| Compound | Symmetry | System | Method | Remark | Result |
|---|---|---|---|---|---|
| omega-phase titanium | - | Co$_{\mathrm{Ti}}$ center (11-fold site), substituted fraction x = 1/36 | MACE-MPA-0 (machine-learned potential) | - | energy of substitution -0.41 eV |
| CeRh2Sn2 | P4/nmm | (100) surface, 4.4 Å film | PBEsol | - | net magnetization 0.00 μB per atom |
| Ca10LiIn | P-1 | - | PBEsol | - | compression modulus 19 GPa |
| ordered Na$_{0.5}$Li$_{0.5}$BC | Pmm2, no. 25 | - | GAM | - | mixing enthalpy with respect to P$\bar{6}$m2 NaBC and P$\bar{6}$m2 LiBC 36.26 meV/atom |
| Ti$_{10}$Ga$_6$N | P$\bar{3}$1m, no. 162 | Bi$_{\mathrm{Ti}}$ center (site 2 of 3), substituted fraction x = 1/20 | BEEF-vdW | - | density of states N(E) averaged over approximately E$_F$ ± 0.4 eV 0.869 states/eV per atom |
| Mg3ZnO4 | Imm2 | (100) surface, 7.0 Å film | PBEsol | - | theoretical minimum direct energy gap 2.308 eV |
| RuPt$_8$ (110) surface | I4/mmm, no. 139 | 17.6 Å thick film | r2SCAN+SOC | doubtful: it includes the strain energy of another functional's geometry | surface energy 1.93 J m⁻² |
| HfNbRh6 | P4/mmm | neutral Nb-on-Rh antisite (site 2 of 2), 32-atom cell, from the pure elements | PET-MAD-S 1.6 (machine-learned potential) | - | ΔE$_f$ 0.73 eV |